DFT results

| Crystal | System | Functional | Remark | Result |
|---|---|---|---|---|
| incoming H atom adsorbed on Mo(110) with 12.5 CO per nm² already on the surface | 1.12 nm² cell | rev-vdW-DF2 | this method missed its lab check on clean surfaces | formation energy w.r.t. H2 gas -0.16 eV; adsorption energy penalty vs. the clean surface (positive = weaker binding) 0.55 eV |
| Ru(CO)2 adsorbed on Ru(0001) with an N precoverage of 3.9 nm⁻² | 1.02 nm² cell | rev-vdW-DF2 | this method missed its lab check on clean surfaces; the search may have missed a lower arrangement of the layer | energy of formation from Ru(s), CH4(g), H2O(g) and H2(g) 3.31 eV; adsorption energy penalty vs. the clean surface (positive = weaker binding) 0.52 eV |
| O-site Cl dopant in a-InGaZnO4 | at an O site originally bonded to Ga at 1.83 Å, In at 2.11 Å, In at 2.18 Å, In at 2.27 Å, Fermi level at the conduction band minimum, against ½Cl2 and ½O2 | DD-PBE0 | a learned potential made the glass; not checked against measurements; one site in one model; the ion has left its site, so it's more like an interstitial near a neutral vacancy; includes a lasting rearrangement of the glass | formation energy at charge -1 2.11 eV |